Calculated properties

compound, space group, case, method, remark, result
Sc6GaN7, I4/mmm, "C substituting for N (site 1 of 4), 14.3% C", r2SCAN, -, calculated energy separation between the highest filled and lowest empty states 0.000 eV
tetragonal Hf4C3N, "P4/mmm, No. 123", "(110) face, d_slab = 6.9 Å", rev-vdW-DF2, -, work function Φ 3.6 eV
tetragonal PtAu, "P4/nmm, No. 129", "(101) face, d_slab = 10.6 Å", r2SCAN, -, γ_surf 1.3 J/m^2
O3-NiO2, -, "sheet, number of layers: 1", rVV10, -, calculated energy band gap 1.3 eV
orthorhombic RuB2, "Pmmn, No. 59", "(100) face, d_slab = 10.0 Å", r2SCAN, -, density of states within about 0.2 eV of the Fermi energy 0.267 states/eV per atom
orthorhombic Mn2GeO4, "Pbam, No. 55", "(010) face, d_slab = 9.3 Å", rigid-ion Morse (force field), not the ground state, γ_surf 1.6 J/m^2
triclinic Cd2B2O5, "P-1, No. 2", "mercury-for-boron substitution (Hg_B) (site 1 of 2), 1/8 substitution", LDA, doubtful, calculated largest gap near E_F 1.623 eV
orthorhombic Ti5Mn3In, "Imm2, No. 44", -, PBEsol, -, density of states within about 0.4 eV of the Fermi energy 1.023 states/eV per atom
anti-CdI2-type Ti2O, P-3m1, "As substituting for Ti, 1 in 18", PBEsol+DMFT, -, largest screened d-shell local moment in the paramagnetic phase 0.168 Bohr magnetons; maximum instantaneous local moment of a d shell 1.583 Bohr magnetons
La5Ga2, Ibam, -, r2SCAN, -, density of states within about 0.4 eV of the Fermi energy 1.082 states/eV per atom
tetragonal scheelite BiVO4, -, "(101) face, d_slab = 9.3 Å", LDA, doubtful: it includes the strain energy of another functional's geometry, γ_surf 0.7 J/m^2
monoclinic Sn3Ge7Si2, "C2, No. 5", "neutral germanium vacancy (V_Ge) (site 3 of 6), 36-site supercell, all Δμ = 0 relative to the elemental phases", HSE06, doubtful: it includes the strain energy of another functional's geometry, E_form 3.1 eV
CaAuZn2, -, "(010) film, about 10 Å thick (on the ordered crystal's own axes)", WC, -, density of states within about 0.2 eV of the Fermi energy 0.531 states/eV per atom
monoclinic CuInGeO4, "Cc, No. 9", "gallium-for-germanium substitution (Ga_Ge), 1/4 substitution", vdW-DF2, -, net magnetic moment of the simulation cell (spin only) 1 Bohr magnetons; max. atomic spin moment m_s 0.254 Bohr magnetons
NaAg2SbBr6, R3, "neutral Ag interstitial, 30-atom cell", r2SCAN+D3(BJ), -, calculated largest gap near E_F 1.086 eV; calculated energy separation between the highest filled and lowest empty states 0.337 eV
trigonal Ag6Mo2O7F3Cl, "P3m1, No. 156", "sulfur-for-oxygen substitution (S_O) (site 2 of 3), 1/14 substitution", optPBE-vdW, -, calculated largest gap near E_F 1.317 eV; calculated energy separation between the highest filled and lowest empty states 1.317 eV
Hf5MoN6, P-62m, "(10-10) surface, 4.6 Å film", r2SCAN, -, γ_surf 2.7 J/m^2
orthorhombic Tl2Pd3Se4, "Fmmm, No. 69", "(001) face, d_slab = 12.0 Å", PET-OMat-S (machine-learned potential), -, γ_surf 0.0 J/m^2
In4P3As, Pmm2, "Sb substituting for As, 1 in 4", r2SCAN, -, cell length a 4.229 angstrom; b-axis lattice constant 8.464 angstrom; unit cell dimension c 5.983 angstrom; avg. dopant–NN distance (4 neighbors) 2.766 angstrom; change in cell volume per atom 1.369 %
monoclinic Pd7InSb2As2, "C2/m, No. 12", "gallium-for-arsenic substitution (Ga_As), 1/8 substitution", MACE-MPA-0 (machine-learned potential), -, ΔE_sub 0.2 eV
orthorhombic MgLa2Zn4In3, "C222, No. 21", "lead-for-indium substitution (Pb_In) (4-fold site), 1/9 substitution", SG4, doubtful: it includes the strain energy of another functional's geometry, ΔE_sub 0.2 eV
GaBi3, Pm-3m, -, PET-MAD-S 1.6 (machine-learned potential), -, volume per atom 29 Å3/atom
trigonal Mg3Cd2HgS6, "P3m1, No. 156", "lithium-for-mercury substitution (Li_Hg), 1/4 substitution", HSE06, -, calculated largest gap near E_F 2.409 eV; calculated energy separation between the highest filled and lowest empty states 0.000 eV
monoclinic WMo2S4Te2, "Cm, No. 8", -, rVV10, without LO-TO splitting, highest Γ-point phonon frequency 402 cm-1
tetragonal TiTaNbRh, "P4mm, No. 99", -, r2SCAN, -, cell length a 3.192 angstrom; unit cell dimension c 6.463 angstrom; D_calc 10.71 g/cm^3; nearest-neighbor distance averaged over all atoms 2.761 angstrom; shortest interatomic distance 2.756 angstrom
orthorhombic CoPt6In, "Pmmm, No. 47", "ruthenium-for-cobalt substitution (Ru_Co), 1/4 substitution", PBEsol, -, cell length a 3.914 angstrom; b-axis lattice constant 3.917 angstrom; unit cell dimension c 7.878 angstrom; avg. dopant–NN distance (12 neighbors) 2.733 angstrom; change in cell volume per atom 0.479 %
monoclinic HfPtS3Se, "Pm, No. 6", "sheet, 2 monolayers", HSE06+D3, doubtful, E_vac − E_VBM 6.6 eV
rhombohedral ordered Zr0.5Ti0.5C, "R-3m, No. 166", "(11-20) face, d_slab = 6.4 Å", HSE06, -, work function Φ 3.4 eV
BaGa3, -, "(10-11) film, roughly 7 Å in thickness, outermost Ga sites occupied by Al", HSE06, -, calculated energy band gap 0.0 eV
tetragonal Mg2Pd, "I4/mcm, No. 140", "(100) face, d_slab = 6.3 Å", HISS, -, work function Φ 3.3 eV
monoclinic Ag2SnSSe2, "Cm, No. 8", -, HSE06, -, calculated largest gap near E_F 0.850 eV; calculated energy separation between the highest filled and lowest empty states 0.850 eV
tetragonal Rh2Pt, "I4/mmm, No. 139", "(100) face, d_slab = 9.5 Å", r2SCAN+SOC, -, work function Φ 4.8 eV